mBEEF predicts that Pb substituting for Pt in Pt (Fm-3m) (1 in 27) (remark: doubtful) has a substitution energy E_sub of 0.38 eV.
MACE-MPA-0 (machine-learned potential) predicts that Y_Nb in niobium hemicarbide (No. 164) (substitution level 1/18) has a substitution energy E_sub of 1.34 eV.
r2SCAN+rVV10 predicts that Au_Co in Al9CoMoRu (No. 146) (substitution level 1/4) (remark: doubtful: it includes the strain energy of another functional's geometry) has a substitution energy E_sub of -0.19 eV.
DFT-r2SCAN gives Al_Ge in GeLa2NiO6 (No. 12) (substitution level 1/4) (remark: not the ground state) a substitution energy E_sub of -2.52 eV.
DFT-PBEsol predicts that Ta_Zr in GeO5SrZr (No. 15) (substitution level 1/4) has a substitution energy E_sub of 2.63 eV.
r2SCAN+D3(BJ) gives Ba substituting for Lu in Lu2Si2O7 (C2/m) (1 in 6) a substitution energy E_sub of 4.78 eV.
DFT-PBEsol predicts that F_O in Ba2O6RuSr (No. 148) (substitution level 1/18) (remark: not the ground state) has a substitution energy E_sub of -2.16 eV.
PET-OMAD-S (machine-learned potential) gives Bi_Te in InSTe (No. 63) (substitution level 1/12) a substitution energy E_sub of 0.55 eV.
DFT-r2SCAN predicts that O_N in ordered Hf1.5Zr1.5C2N (No. 164) (substitution level 1/6) has a substitution energy E_sub of -1.78 eV.
r2SCAN+D3(BJ) predicts that Cd_Ga (next to 1 Ga and 3 S) in ordered In0.25Ga0.75Se0.75S0.25 (No. 160) (substitution level 1/12) has a substitution energy E_sub of 0.89 eV.
DFT-PBEsol gives Sb_Sn in In2Se4SnY (No. 10) (substitution level 1/4) a substitution energy E_sub of 0.41 eV.
PET-MAD-S 1.6 (machine-learned potential) gives Cd_Al in Al2CuRu (No. 225) (substitution level 1/16) a substitution energy E_sub of 1.76 eV.
DFT-PBEsol gives Co_Cu in stannite CZGeSe (No. 121) (substitution level 1/8) a substitution energy E_sub of 0.84 eV.
optPBE-vdW predicts that Re substituting for Ti in TiRh3 (Pm-3m) (1 in 8) (remark: doubtful: it includes the strain energy of another functional's geometry) has a substitution energy E_sub of 1.70 eV.
PET-OMat-S (machine-learned potential) predicts that Ta substituting for Nb in cubic perovskite BaNbO3 (Pm-3m) (1 in 8) has a substitution energy E_sub of -0.62 eV.
PET-OMat-S (machine-learned potential) predicts that Fe_Mg in MgSSc3 (No. 221) (substitution level 1/8) has a substitution energy E_sub of 1.34 eV.
MACE-MPA-0 (machine-learned potential) gives In_Nb in a sheet of niobium(IV) telluride (substitution level 1/12) a substitution energy E_sub of 2.16 eV.
DFT-r2SCAN predicts that Mn_Co in Al2CoCu2 (No. 107) (substitution level 1/5) has a substitution energy E_sub of 0.06 eV.
r2SCAN+D3(BJ)-ATM gives Se_Te in BiGeTe3 (No. 162) (substitution level 1/18) a substitution energy E_sub of -0.28 eV.
SG4 gives Ag_Pd (site 2 of 3) in Mg2Pd3Sn2 (No. 160) (substitution level 1/12) (remark: doubtful: it includes the strain energy of another functional's geometry) a substitution energy E_sub of 1.30 eV.
DFT-PBEsol predicts that Mg_Zn in stannite Cu2GeTe4Zn (substitution level 1/4) has a substitution energy E_sub of -0.66 eV.
DFT-HSE06 gives N substituting for O in Ba2PtInO6 (Fm-3m) (1 in 24) (remark: doubtful: it includes the strain energy of another functional's geometry) a substitution energy E_sub of 4.01 eV.
MS0 gives Cl_Se (site 1 of 3) in ordered GaSe0.375S0.625 (No. 1) (substitution level 1/6) (remark: doubtful: it includes the strain energy of another functional's geometry) a substitution energy E_sub of 0.94 eV.
DFT-r2SCAN predicts that Cd_Ga (site 1 of 2) in Ga6MgSc (No. 123) (substitution level 1/24) has a substitution energy E_sub of 0.25 eV.